α-quartz silicon(IV) oxide, substitutional chromium on the silicon site (Cr<sub>Si</sub>), charge-state-specific ground-state geometry / DD-r2SCAN (remark: the supercell may bias an open shell's anisotropy; not checked against measurements) / ∂E^f/∂ε<sub>biax</sub>, (001) plane, tensile ε > 0, q = -1, E<sub>F</sub> = VBM -88 meV/% / dE_f/dε for uniaxial stress ∥ [100] (ε > 0 in tension, q = -1, E<sub>F</sub> = E<sub>VBM</sub>, min. over orientations) -56 meV/% / strain coefficient of the formation energy (tension positive) for uniaxial loading along [100] with free lateral relaxation, most positive over orientations, charge -1, Fermi level at E<sub>V</sub> 0 meV/%
alpha-aluminum(III) oxide, substitutional cadmium on the aluminum site (Cd<sub>Al</sub>), charge-state-specific ground-state geometry / r2SCAN (remark: the supercell may bias an open shell's anisotropy; not checked against measurements) / ∂E^f/∂ε<sub>biax</sub>, (001) plane, tensile ε > 0, q = +1, E<sub>F</sub> = VBM -205 meV/% / first derivative of the defect formation energy with respect to tensile strain, [100] uniaxial stress, q = +1, Fermi level pinned at the top of the valence band -72 meV/%
HfO<sub>2</sub> (hafnium(IV) oxide) (space group Pca2<sub>1</sub>, no. 29), fluorine–titanium defect pair (F<sub>O</sub>–Ti<sub>Hf</sub>), charge-state-specific ground-state geometry / DD-r2SCAN (remark: the supercell may bias an open shell's anisotropy; not checked against measurements) / ∂E^f/∂ε<sub>biax</sub>, (001) plane, tensile ε > 0, q = -1, E<sub>F</sub> = VBM -28 meV/% / first derivative of the defect formation energy with respect to tensile strain, [100] uniaxial stress, q = -1, Fermi level pinned at the top of the valence band 15 meV/%
β-Ga2O3 (space group C2/m), Re on Ga's site, in its lowest form at each charge / r2SCAN (remark: the supercell may bias an open shell's anisotropy; not checked against measurements) / ∂E^f/∂ε<sub>biax</sub>, (001) plane, tensile ε > 0, q = +1, E<sub>F</sub> = VBM -78 meV/% / first derivative of the defect formation energy with respect to tensile strain, [100] uniaxial stress, q = +1, Fermi level pinned at the top of the valence band -6 meV/%
MgO (magnesium monoxide), substitutional gold on the magnesium site (Au<sub>Mg</sub>), charge-state-specific ground-state geometry / r2SCAN (remark: the spin is unsure; the supercell may bias an open shell's anisotropy; not checked against measurements) / ∂E^f/∂ε<sub>biax</sub>, (001) plane, tensile ε > 0, q = +1, E<sub>F</sub> = VBM -116 meV/% / first derivative of the defect formation energy with respect to tensile strain, [110] uniaxial stress, q = +1, Fermi level pinned at the top of the valence band -55 meV/%
InGaZnO<sub>4</sub> (indium gallium zinc oxide) (space group P2/m, no. 10), fluorine at an interstitial site (F<sub>i</sub>), cation-ordered supercell, global-minimum configuration found per charge state / DD-r2SCAN (remark: the supercell may bias an open shell's anisotropy; not checked against measurements) / formation energy sensitivity to equibiaxial tensile strain in the (001) plane for the defect with charge 0, ∂E<sub>form</sub>/∂ε -186 meV/% / strain derivative of the defect formation energy under uniaxial tension along [100], charge state 0 -43 meV/%
beta-trisilicon tetranitride (space group P6<sub>3</sub>/m, no. 176), oxygen–vacancy defect pair (O<sub>N</sub>–V<sub>N</sub>), charge-state-specific ground-state geometry / DD-r2SCAN (remark: the supercell may bias an open shell's anisotropy; not checked against measurements) / ∂E^f/∂ε<sub>biax</sub>, (001) plane, tensile ε > 0, q = -1, E<sub>F</sub> = VBM 145 meV/% / dE_f/dε for uniaxial stress ∥ [100] (ε > 0 in tension, q = -1, E<sub>F</sub> = E<sub>VBM</sub>, min. over orientations) -13 meV/% / strain coefficient of the formation energy (tension positive) for uniaxial loading along [100] with free lateral relaxation, most positive over orientations, charge -1, Fermi level at E<sub>V</sub> 131 meV/%